Computed values

cubic perovskite potassium nickel trifluoride by rVV10 => elastic constant C33 159 GPa, elastic constant C44 33.5 GPa, elastic constant C66 33.5 GPa
alpha-tin [No. 227] by GGA-PBE => lattice constant a 6.655 Å [observed: a = 6.504 Å (diamond)]